Simulation summary

Calculations on a neutral Co vacancy in Fe2Co5 (C2/m) with r2SCAN yield a ΔM_tot per vacancy of -1.95 μB.